Calculated properties

We ran DFT (PBEsol) on FeCo2Si6 [P-3m1] and found that its formation energy is -0.5 eV per atom. When trigonal TiSi3O8 [P3m1, #156] is calculated with revTPSS (remark: doubtful: it includes the strain energy of another functional's geometry), the formation energy is -2.8 eV per atom. We ran revPBE on orthorhombic Ni4As3Bi [Pmm2, #25] (remark: doubtful: it includes the strain energy of another functional's geometry) and found that its formation energy is -0.2 eV per atom. We ran MACE-MPA-0+D3(BJ) (machine-learned potential) on trigonal Al2BiLaO6 [P-3m1, #164] and found that its formation energy is -2.7 eV per atom. We ran DFT-LDA on cubic CdKF3 [Pm-3m, #221] and found that its formation energy is -2.6 eV per atom. We ran WC on rhombohedral ZnGeCl6 [R-3, #148] (remark: doubtful: it includes the strain energy of another functional's geometry) and found that its formation energy is -0.8 eV per atom. We ran PW91 on Hf5NbC2N4 [P-3m1] (remark: doubtful: it includes the strain energy of another functional's geometry) and found that its formation energy is -1.5 eV per atom. In the lab, WLi2O4 (trigonal, R-3) shows a formation enthalpy of -1604 kJ/mol, or -2.375 eV/atom. When cubic WLi2O4 [Fd-3m, #227] is calculated with r2SCAN meta-GGA (remark: doubtful: it includes the strain energy of another functional's geometry), the formation energy is -2.4 eV per atom. We ran LAK on an atomically thin sheet of Sn2Se3S (remark: doubtful: it includes the strain energy of another functional's geometry) and found that its formation energy is -0.3 eV per atom. Experiment gives Si2N2O (Cmc21) a formation enthalpy of -925 kJ/mol (sinoite, 298.15 K). When sinoite (Si2N2O) is calculated with DFT (PBEsol), the formation energy is -1.7 eV per atom. We ran DFT (PBEsol) on tetragonal ZnLa6GeC2 [P4/mmm, #123] and found that its formation energy is -0.2 eV per atom. We ran DFT (PBEsol) on monoclinic InTlCaN2 [Cm, #8] and found that its formation energy is -0.2 eV per atom. When hexagonal PbLi2Si [P6_3/mmc, #194] is calculated with revPBE, the formation energy is 0.1 eV per atom. When orthorhombic GaB3N2As2 [Pmm2, #25] is calculated with r2SCAN meta-GGA (remark: doubtful: it includes the strain energy of another functional's geometry), the formation energy is 0.1 eV per atom. When monoclinic In3P2As [Cm, #8] (Cm order with 39% unlike pairs) is calculated with PBEsol+D3, the formation energy is -0.2 eV per atom. We ran DFT (PBEsol) on rhombohedral Mg2Ag2CO [R3m, #160] and found that its formation energy is 0.0 eV per atom. When tetragonal Bi2In2Au [I4mm, #107] is calculated with r2SCAN meta-GGA (remark: doubtful: it includes the strain energy of another functional's geometry), the formation energy is 0.1 eV per atom. We ran MACE-MPA-0 (machine-learned potential) on monoclinic LuY3O6 [Cm, #8] and found that its formation energy is -3.7 eV per atom. We ran DFT-LDA on tetragonal NbTiO4 [I4_1/a, #88] (remark: doubtful: it includes the strain energy of another functional's geometry) and found that its formation energy is -3.1 eV per atom. Experimentally, CoAl (ξ) has a formation enthalpy of -110 kJ/mol, or -0.572 eV/atom. When CoAl [R-3m] is calculated with WC (remark: doubtful: it includes the strain energy of another functional's geometry), the formation energy is -0.2 eV per atom. We ran DFT (PBEsol) on rhombohedral ZnMgO2 [R-3m, #166] and found that its formation energy is -2.1 eV per atom. Experiment gives Mg3Sb2 (P-3m1) a formation enthalpy of -300.1 kJ/mol, or -0.6221 eV/atom. We ran DFT-LDA on Mg3Sb2 [Pn-3m] and found that its formation energy is -0.2 eV per atom. We ran SCAN on tetragonal VHfN2 [P4/mmm, #123] (spins ferromagnetic) (remark: doubtful) and found that its formation energy is -1.6 eV per atom. When orthorhombic MgNa2GeO4 [Pmm2, #25] is calculated with MACE-MPA-0 (machine-learned potential), the formation energy is -1.9 eV per atom.